When orthorhombic NaKGeO₃ (Pna2₁, no. 33) is calculated with hybrid DFT (HSE06), the calculated width of the largest electronic gap close to E_F is 4.965 eV and the calculated ε(lowest unoccupied) − ε(highest occupied) is 4.965 eV.
When the hexagonal Mo₃RbSe₃(0001) surface (P6₃/m, no. 176) (8.9 Å thick film) is calculated with HISS+SOC, the calculated band gap is 0.67 eV.
When orthorhombic ordered HfTa₀.₅Nb₀.₅Ge (Immm, no. 71) is calculated with SevenNet-l3i5 (machine-learned potential), the atomic volume is 18.3 Å^3/atom.
We ran PET-OMat-S (machine-learned potential) on Cu substituting for Mg in MgLa2SiO6 (R-3) (1 in 7) and found that its energy of substitution is 5.23 eV.
We ran DFT (PBEsol) on tetragonal Zn₃NiRh₂ (P4/mmm, no. 123) and found that its near-Fermi-level density of states (DOS, window half-width ≈ 0.4 eV) is 0.652 states/eV per atom.
We ran hybrid DFT (HSE06) on K2SCl6 (Fm-3m) and found that its average electron effective mass is 0.53 m_e.
When monoclinic Zn₂Mg (C2/c, no. 15) is calculated with DFT (r2SCAN), the lattice parameter a is 8.476 Å, the b-axis length is 4.743 Å, the c-axis length is 5.761 Å, the crystal density is 5.282 g cm⁻³, the average nearest-neighbour interatomic distance is 2.720 Å and the lattice parameter β (conventional cell) is 122.6 °. Measurements on Zn2Mg (η', distorted Ni2In (B8_2) type, P21/m) find a density of 4.34 g/cm³ (density from lattice constants, precipitate in Al-Zn-Mg alloy, electron diffraction).
We ran DFT (PBEsol) on the (010) surface of Ga4NP2As (Cm) (7.4 Å film) and found that its E_vac − E_VBM is 5.44 eV.
When Pd substituting for Al in Al2O3 (Pbcn) (1 in 16) is calculated with hybrid DFT (HSE06), the lattice parameter a is 7.083 Å, the b-axis length is 4.813 Å, the c-axis length is 4.951 Å, the mean dopant-site bond length (CN = 6) is 2.057 Å and the relative change in volume per atom is 1.989 %.
When the orthorhombic SnInCu₂(001) surface (Pmmn, no. 59) (7.1 Å thick film) is calculated with DFT-LDA, the electron work function is 4.14 eV.
When tetragonal NiPtCoFe (I-4m2, no. 119) is calculated with PET-OMat-S (machine-learned potential), the atomic volume is 12.4 Å^3/atom.
When Pb substituting for Sn in CaSnS2 (P4/nmm) (1 in 8) is calculated with hybrid DFT (HSE06), the energy of substitution is -0.43 eV.